We ran r2SCAN+rVV10 on K$_{4}$Ti$_{3}$S$_{14}$ (No. 15) and found that its energy of formation is -1.2 eV per atom.

We ran r²SCAN on LiMgVO$_{4}$ (No. 63) and found that its electronic permittivity is 3.41, its lowest optical vibration is 116 cm⁻¹, its highest vibration at Γ, with the longitudinal shift is 985 cm⁻¹ and its polar coupling factor 1/ε∞ − 1/ε0 is 0.181.